Calculated properties

We ran rev-vdW-DF2 on a supported In_4 cluster on NH2- and NH-covered β-Si3N4(10-10) (4.5 and 4.5 per nm², respectively) (lowest form found, unreacted with the surface) (remark: the same calculation in r2SCAN+rVV10 missed its lab check) and found that its energy gain per atom on clustering of isolated adatoms (positive if clustering is favorable) is 0.85 eV, its mean adsorption energy per atom relative to free atoms (positive = exothermic) is 1.64 eV and its splitting energy into 2-atom + 2-atom adsorbed clusters is 1.93 eV.